HSE06 hybrid DFT run on diamond cubic Si (space group Fd-3m), B on Si's site next to interstitial Fe, charge +1, spin 2, about Cs symmetry, nucleus: Si with 4 Si at 2.36 to 2.40 Å and 1 Fe at 2.87 Å, 2.87 Å from the atom with the most spin, mean of 2 alike finished: net spin within the atom's Voronoi cell = 0.006 electrons, local s-channel spin population (PAW-sphere projection) = 0.003 electrons, p-projected spin magnetization within the atom's PAW sphere = 0.001 electrons, d-orbital spin population in the atom's PAW sphere = 0.002 electrons